* PbRu(PO<sub>4</sub>)<sub>2</sub> [C2/m, #12]: r2SCAN meta-GGA first-neighbor distance r(P–O) 1.51 angstrom, first-neighbor distance r(Ru–O) 1.94 angstrom, first-neighbor distance r(Pb–O) 2.60 angstrom
* Sr<sub>4</sub>ZnTi<sub>3</sub>O<sub>12</sub> [Im-3m, #229]: r2SCAN meta-GGA first-neighbor distance r(Ti–O) 1.91 angstrom, first-neighbor distance r(Zn–O) 2.01 angstrom, first-neighbor distance r(Sr–O) 2.77 angstrom
* La3CBi [Pnma]: r2SCAN+rVV10 first-neighbor distance r(La–C) 2.45 angstrom, first-neighbor distance r(La–Bi) 3.37 angstrom
* Mg<sub>14</sub>NiCu [Amm2, #38]: r2SCAN meta-GGA first-neighbor distance r(Mg–Ni) 2.70 angstrom, first-neighbor distance r(Mg–Cu) 2.73 angstrom, shortest Mg–Mg distance 2.93 angstrom
* Rb<sub>3</sub>Ho<sub>3</sub>PaS<sub>8</sub> [R-3m, #166]: r2SCAN+rVV10 first-neighbor distance r(Ho–S) 2.74 angstrom, first-neighbor distance r(Pa–S) 2.74 angstrom, first-neighbor distance r(Rb–S) 3.32 angstrom
* intermetallic CePd₂Al₈ [C2/m]: r2SCAN meta-GGA first-neighbor distance r(Pd–Al) 2.50 angstrom, first-neighbor distance r(Ce–Al) 3.16 angstrom
* TiV3C2As2 [P3m1]: r2SCAN meta-GGA first-neighbor distance r(V–C) 2.08 angstrom, first-neighbor distance r(Ti–C) 2.13 angstrom, first-neighbor distance r(V–As) 2.51 angstrom
* ZrTi<sub>2</sub>Ru [P4/mmm, #123]: r2SCAN meta-GGA first-neighbor distance r(Ti–Ru) 2.65 angstrom, first-neighbor distance r(Zr–Ti) 3.01 angstrom